First-principles data

Formula  Symmetry  Case  Theory  Remark  Result
bixbyite indium oxide  -  defect pair of an In monovacancy and a Mg-for-In substitution, charge 0, spin 1, on the In site with 6 O at a mean 2.18 Å and the In site with 6 O at a mean 2.19 Å, about C1 symmetry, nucleus: In with 5 O at 2.08 to 2.18 Å, 3.62 Å from the atom with the most spin  r²SCAN on HSE06 geometries  -  quadrupolar coupling constant C_Q of ¹¹⁵In 330 MHz; spin density integrated over the atom's Voronoi cell 0.002 electrons
IGZO (InGaZnO4)  #10  defect pair of F in an interstitial position and an Al-for-Ga substitution, Ga and Zn ordered in rows, charge +2, spin 3/2, about C1 symmetry, nucleus: In with 6 O at 2.13 to 2.27 Å, 3.31 Å from the atom with the most spin  HSE  the sign means little, as η is near 1  quadrupolar coupling constant C_Q of ¹¹⁵In -148 MHz; η 0.99